| formula | space group | system | method | result |
|---|---|---|---|---|
| AlCdSbTe | Pmn21, no. 31 | H_i | the study of a defect (r2SCAN+rVV10, against HSE06's band edges) | formation energy of the defect with the Fermi level at mid-gap, under growth conditions that favour it 1.78 eV |
| InAl3N4 | Pmn21 | F on N's site | the study of a defect (r2SCAN, against HSE06's band edges) | formation energy of the defect with the Fermi level at mid-gap, under growth conditions that favour it 2.22 eV |
| AlLaO6SrTi | R3, no. 146 | Ag_i | the study of a defect (r2SCAN, against HSE06's band edges) | formation energy of the defect with the Fermi level at mid-gap, under growth conditions that favour it 6.49 eV; mid-gap formation enthalpy ΔHf of the Ag interstitial (Δμ_Ag = 0 relative to the element) 6.49 eV |
| Cd3SiO4F2 | Pnma | Br on F's site | the study of a defect (r2SCAN, against HSE06's band edges, with one trapped carrier's self-interaction removed) | formation energy of the defect with the Fermi level at mid-gap, under growth conditions that favour it 0.83 eV |
| BiO9Ta3 | P21/m, no. 11 | Cu_i | the study of a defect (r2SCAN, against HSE06's band edges) | formation energy of the defect with the Fermi level at mid-gap, under growth conditions that favour it 0.27 eV; mid-gap formation enthalpy ΔHf of the Cu interstitial (Δμ_Cu = 0 relative to the element) 0.27 eV |
| rutile-type silica | - | Na_i | the study of a defect (r2SCAN, against HSE06's band edges, with one trapped carrier's self-interaction removed) | formation energy of the defect with the Fermi level at mid-gap, under growth conditions that favour it 7.29 eV; mid-gap formation enthalpy ΔHf of the Na interstitial (Δμ_Na = 0 relative to the element) 5.69 eV |
| AuDyS2 | R-3m, no. 166 | P_S | the study of a defect (r2SCAN, against HSE06's band edges, with one trapped carrier's self-interaction removed) | formation energy of the defect with the Fermi level at mid-gap, under growth conditions that favour it 2.39 eV |
| chalcopyrite magnesium silicon arsenide | - | H_i | the study of a defect (r2SCAN+rVV10, against HSE06's band edges) | formation energy of the defect with the Fermi level at mid-gap, under growth conditions that favour it 1.70 eV |
| copper thiophosphate (Cu3PS4) | Pmn21, no. 31 | H_i | the study of a defect (r2SCAN, against HSE06's band edges) | formation energy of the defect with the Fermi level at mid-gap, under growth conditions that favour it 2.03 eV |
| CsTl(SeH)2 | I4/m | As on Se's site | the study of a defect (r2SCAN+rVV10, against HSE06's band edges) | formation energy of the defect with the Fermi level at mid-gap, under growth conditions that favour it 1.39 eV |
| HgBe7Te8 | C2 | interstitial H | the study of a defect (r2SCAN+rVV10, against HSE06's band edges) | formation energy of the defect with the Fermi level at mid-gap, under growth conditions that favour it 1.68 eV |
| CuHfHgNaO4 | P2/c, no. 13 | Ni_Cu | the study of a defect (r2SCAN, against HSE06's band edges) | formation energy of the defect with the Fermi level at mid-gap, under growth conditions that favour it 1.36 eV |
| PdPtS2 | P42/m | interstitial H | the study of a defect (r2SCAN+rVV10, against HSE06's band edges) | formation energy of the defect with the Fermi level at mid-gap, under growth conditions that favour it 0.33 eV |
| Si4Te5Se3 | P21/c | Sb on Te's site | the study of a defect (r2SCAN+rVV10, against HSE06's band edges) | formation energy of the defect with the Fermi level at mid-gap, under growth conditions that favour it 1.56 eV |
| S3ScY | Fddd, no. 70 | Mg_Sc | the study of a defect (r2SCAN, against HSE06's band edges, with one trapped carrier's self-interaction removed) | formation energy of the defect with the Fermi level at mid-gap, under growth conditions that favour it 0.42 eV |
| germanium disulfide (GeS2) | I-43m, no. 217 | P_S | the study of a defect (r2SCAN+rVV10, against HSE06's band edges) | formation energy of the defect with the Fermi level at mid-gap, under growth conditions that favour it 1.27 eV |
| Mg2Se3Sn | C2/c, no. 15 | H_i | the study of a defect (r2SCAN, against HSE06's band edges) | formation energy of the defect with the Fermi level at mid-gap, under growth conditions that favour it 1.70 eV |
| Ga2GeN4Zn | Pmn21, no. 31 | Li_Zn | the study of a defect (r2SCAN, against HSE06's band edges, with one trapped carrier's self-interaction removed) | formation energy of the defect with the Fermi level at mid-gap, under growth conditions that favour it 1.10 eV |
| IP2Zn | P21/c, no. 14 | Si_P | the study of a defect (r2SCAN+rVV10, against HSE06's band edges, with one trapped carrier's self-interaction removed) | formation energy of the defect with the Fermi level at mid-gap, under growth conditions that favour it 0.90 eV |
| ordered AlAs0.2P0.8 | Cmc21, no. 36 | Si_P | the study of a defect (r2SCAN+rVV10, against HSE06's band edges) | formation energy of the defect with the Fermi level at mid-gap, under growth conditions that favour it 0.93 eV |
| Cu2S4TiZn | P-42m, no. 111 | P_S | the study of a defect (r2SCAN, against HSE06's band edges) | formation energy of the defect with the Fermi level at mid-gap, under growth conditions that favour it 2.56 eV |
| barium thiosilicate (Ba2SiS4) | Pnma, no. 62 | K_Ba | the study of a defect (r2SCAN+rVV10, against HSE06's band edges, with one trapped carrier's self-interaction removed) | formation energy of the defect with the Fermi level at mid-gap, under growth conditions that favour it -0.81 eV |
| AlMg2NO2 | I4/mmm, no. 139 | Na_i | the study of a defect (r2SCAN, against HSE06's band edges) | formation energy of the defect with the Fermi level at mid-gap, under growth conditions that favour it 7.89 eV; mid-gap formation enthalpy ΔHf of the Na interstitial (Δμ_Na = 0 relative to the element) 7.89 eV |
| BeGa2O4 | R-3, no. 148 | N_O | the study of a defect (r2SCAN, against HSE06's band edges) | formation energy of the defect with the Fermi level at mid-gap, under growth conditions that favour it 2.28 eV |